First-principles data

Task: estimate the DFT (r2SCAN) result for Y3Se4 (I4/mmm).
Answer: equilibrium crystal shape (ECS) elongation 1.27, flatness of the minimum-surface-energy crystal shape 1, surface area fraction of the dominant form on the equilibrium crystal shape 72 %, weighted surface energy of the Wulff shape 0.519 J/m², E$_{form}$ (5 nm NP) -2.007 eV atom⁻¹ and sphericity of the Wulff shape 0.80

Task: estimate the r2SCAN+rVV10 result for CrB-type ScGa.
Answer: equilibrium crystal shape (ECS) elongation 1.08, flatness of the minimum-surface-energy crystal shape 1.15, surface area fraction of the dominant form on the equilibrium crystal shape 49 %, weighted surface energy of the Wulff shape 1.38 J/m², E$_{form}$ (5 nm NP) -0.465 eV atom⁻¹ and sphericity of the Wulff shape 0.90

Q: What does DFT (r2SCAN) give for hexagonal ThGa$_2$ (No. 191)?
A: The equilibrium crystal shape (ECS) elongation is 1, the flatness of the minimum-surface-energy crystal shape is 1.04, the weighted surface energy of the Wulff shape is 1.23 J/m², the E$_{form}$ (5 nm NP) is -0.511 eV atom⁻¹, the sphericity of the Wulff shape is 0.91 and the area fraction of {0001} facets in the Wulff shape is 0.1 %.

Task: estimate the DFT (r2SCAN) result for FeB-type titanium monosilicide (No. 62).
Answer: equilibrium crystal shape (ECS) elongation 1.2, flatness of the minimum-surface-energy crystal shape 1.01, surface area fraction of the dominant form on the equilibrium crystal shape 37 %, weighted surface energy of the Wulff shape 1.821 J/m², E$_{form}$ (5 nm NP) -0.577 eV atom⁻¹ and sphericity of the Wulff shape 0.92

Task: estimate the r2SCAN+rVV10 result for tetragonal HgSnAs$_2$ (No. 122).
Answer: equilibrium crystal shape (ECS) elongation 1.02, flatness of the minimum-surface-energy crystal shape 1, surface area fraction of the dominant form on the equilibrium crystal shape 42 %, weighted surface energy of the Wulff shape 0.57 J/m², E$_{form}$ (5 nm NP) 0.090 eV atom⁻¹ and sphericity of the Wulff shape 0.96

Task: estimate the DFT (r2SCAN) result for orthorhombic ScZr$_2$NbC$_4$ (No. 65).
Answer: equilibrium crystal shape (ECS) elongation 1.02, flatness of the minimum-surface-energy crystal shape 1.01, weighted surface energy of the Wulff shape 1.605 J/m², E$_{form}$ (5 nm NP) -0.675 eV atom⁻¹ and sphericity of the Wulff shape 0.81

Task: estimate the DFT (r2SCAN) result for orthorhombic Mn$_2$Co$_3$Si (No. 65).
Answer: equilibrium crystal shape (ECS) elongation 1.01, flatness of the minimum-surface-energy crystal shape 1.09, weighted surface energy of the Wulff shape 2.34 J/m², E$_{form}$ (5 nm NP) -0.127 eV atom⁻¹ and sphericity of the Wulff shape 0.96

Task: estimate the DFT (r2SCAN) result for hexagonal Sc$_5$MgAl$_3$ (No. 193).
Answer: equilibrium crystal shape (ECS) elongation 1.03, flatness of the minimum-surface-energy crystal shape 1, surface area fraction of the dominant form on the equilibrium crystal shape 47 %, weighted surface energy of the Wulff shape 1.37 J/m², E$_{form}$ (5 nm NP) -0.131 eV atom⁻¹ and sphericity of the Wulff shape 0.95

Task: estimate the DFT (r2SCAN) result for mu-Nb$_6$Co$_7$ (No. 166).
Answer: equilibrium crystal shape (ECS) elongation 1, flatness of the minimum-surface-energy crystal shape 1.03, surface area fraction of the dominant form on the equilibrium crystal shape 27 %, weighted surface energy of the Wulff shape 2.68 J/m², E$_{form}$ (5 nm NP) 0.204 eV atom⁻¹ and sphericity of the Wulff shape 0.98

Task: estimate the r2SCAN+rVV10 result for stannite copper zinc tin selenide.
Answer: equilibrium crystal shape (ECS) elongation 1, flatness of the minimum-surface-energy crystal shape 1.24, surface area fraction of the dominant form on the equilibrium crystal shape 27 %, weighted surface energy of the Wulff shape 0.574 J/m², E$_{form}$ (5 nm NP) -0.355 eV atom⁻¹ and sphericity of the Wulff shape 0.95

Q: What does DFT (r2SCAN) give for tetragonal V$_4$C (No. 141)?
A: The equilibrium crystal shape (ECS) elongation is 1, the flatness of the minimum-surface-energy crystal shape is 1.065, the surface area fraction of the dominant form on the equilibrium crystal shape is 39 %, the weighted surface energy of the Wulff shape is 2.88 J/m², the E$_{form}$ (5 nm NP) is 0.015 eV atom⁻¹ and the sphericity of the Wulff shape is 0.96.

Q: What does r2SCAN+rVV10 give for tetragonal Sc$_5$Bi$_4$Te (No. 87)?
A: The equilibrium crystal shape (ECS) elongation is 1, the flatness of the minimum-surface-energy crystal shape is 1, the weighted surface energy of the Wulff shape is 0.623 J/m², the E$_{form}$ (5 nm NP) is -0.809 eV atom⁻¹ and the sphericity of the Wulff shape is 0.81.

Task: estimate the r2SCAN+rVV10 result for tetragonal YAg$_4$Cd$_8$ (No. 139).
Answer: equilibrium crystal shape (ECS) elongation 1, flatness of the minimum-surface-energy crystal shape 1, surface area fraction of the dominant form on the equilibrium crystal shape 17 %, weighted surface energy of the Wulff shape 1.08 J/m², E$_{form}$ (5 nm NP) 0.022 eV atom⁻¹ and sphericity of the Wulff shape 0.98

Q: What does DFT (r2SCAN) give for FeB-type YPt?
A: The equilibrium crystal shape (ECS) elongation is 1.05, the flatness of the minimum-surface-energy crystal shape is 1.109, the surface area fraction of the dominant form on the equilibrium crystal shape is 35 %, the weighted surface energy of the Wulff shape is 1.28 J/m², the E$_{form}$ (5 nm NP) is -1.126 eV atom⁻¹ and the sphericity of the Wulff shape is 0.94.

Task: estimate the r2SCAN+rVV10 result for hexagonal BaInPb (No. 194).
Answer: equilibrium crystal shape (ECS) elongation 1, flatness of the minimum-surface-energy crystal shape 1.163, weighted surface energy of the Wulff shape 0.65 J/m², E$_{form}$ (5 nm NP) -0.483 eV atom⁻¹ and sphericity of the Wulff shape 0.92

Task: estimate the r2SCAN+rVV10 result for hexagonal Hf$_9$Mo$_4$Co (No. 194).
Answer: equilibrium crystal shape (ECS) elongation 1.01, flatness of the minimum-surface-energy crystal shape 1, weighted surface energy of the Wulff shape 2.58 J/m², E$_{form}$ (5 nm NP) 0.233 eV atom⁻¹ and sphericity of the Wulff shape 0.98